DFT results

Ca2Ni4InSb3 (P-4m2), neutral point defect Sb_Ni (site 2 of 3), 30 atoms per supercell, pure elements as reference by HSE06 hybrid DFT (remark: doubtful: it includes the strain energy of another functional's geometry) => E_f 1.82 eV
Cd4Zn3S4Se3 (R3m), neutral point defect V_Zn (next to 4 S), 42 atoms per supercell, pure elements as reference by r2SCAN meta-GGA => E_f 4.37 eV
Cs2NaLuAt6 (Fm-3m), neutral point defect V_At, 30 atoms per supercell, pure elements as reference by r2SCAN meta-GGA => E_f 3.44 eV
In4P2AsSb (Pm), neutral point defect V_P (site 4 of 4), 32 atoms per supercell, pure elements as reference by DFT (PBEsol) => E_f 2.07 eV
CaGaI3 (C2/m), neutral point defect V_Ca, 30 atoms per supercell, pure elements as reference by MACE-MPA-0 (machine-learned potential) => E_f 4.53 eV
SnGe11Si4 (P1), neutral point defect V_Si (site 1 of 4), 32 atoms per supercell, pure elements as reference by DFT (PBEsol) => E_f 2.38 eV
K3In2Br5 (I4/mmm), neutral point defect V_K (site 2 of 2), 30 atoms per supercell, pure elements as reference by PET-OMat-S (machine-learned potential) => E_f 2.80 eV
PtBi2Se (R-3m), neutral point defect V_Bi, 28 atoms per supercell, pure elements as reference by r2SCAN meta-GGA => E_f 1.64 eV
Sc6IrAg5 (C2/m), neutral Sc-on-Ag antisite (site 2 of 3), 36-atom cell, from the pure elements by HSE06 hybrid DFT (remark: doubtful: it includes the strain energy of another functional's geometry) => E_f 1.32 eV
Sr4GeTeI2 (P2/m), neutral point defect Ge_I (site 1 of 2), 32 atoms per supercell, pure elements as reference by DFT-LDA (remark: doubtful: it includes the strain energy of another functional's geometry) => E_f 3.95 eV
CaYAgIn (F-43m), neutral Ag-on-Ca antisite, 32-atom cell, from the pure elements by DFT (PBEsol) => E_f 1.03 eV
Ga3As2Sb (P-4m2), neutral point defect V_As (site 3 of 3), 24 atoms per supercell, pure elements as reference by MACE-MPA-0 (machine-learned potential) => E_f 2.60 eV